Within HSE, ZnCN2 [No. 166] is found to have a theoretical smallest direct gap of 4.776 eV.
AlGaP2O8 [C2] was studied in HSE, where its theoretical smallest direct gap equals 6.934 eV.
Within GGA-PBEsol, GeZr2O6 [No. 8] is found to have a theoretical smallest direct gap of 2.657 eV.
CsRb2BiF6 [R3] was studied in HSE, where its theoretical smallest direct gap equals 6.271 eV.
Within HSE, Cd5Hg2S6Se [No. 44] is found to have a theoretical smallest direct gap of 1.175 eV.
Within DSH+SOC, Cd4SSeTe2 [No. 160] ((0001) biaxial strain, ε_∥ = +1%, ε_⊥ = 0) is found to have a theoretical smallest direct gap of 0.920 eV.
Within optB88-vdW, LaYV2O8 [I-4] (-2% biaxial strain in the (100) plane) is found to have a theoretical smallest direct gap of 2.881 eV.
Within HSEsol, In2Ga2AsP2Sb [No. 3] is found to have a theoretical smallest direct gap of 0.514 eV.